DFT results

bare (110)-oriented molybdenum surface, surface Mo atom (bonded to 10 Mo, and to W and Cl of the adsorbate; 0.1 Å above the adsorbate-free surface's top heavy atom; one of 2 alike) beside reacted WOCl4 (split into Cl3OW (on Mo) and Cl (on Mo)), surface coverage 0.89 nm⁻² | r2SCAN ΔSCF on r2SCAN+rVV10 geometries (remark: its lab check passed, but had no case like this; other products may be lower) | Mo 3d5/2 core-level binding energy relative to E_F (calibrated against one experimental peak) 227.63 eV | Mo 3d5/2 binding energy shift relative to the substrate peak -0.26 eV | initial-state term of ΔE_B(Mo 3d5/2) relative to the substrate line -0.19 eV | ΔBE_final(Mo 3d5/2) vs. substrate peak -0.07 eV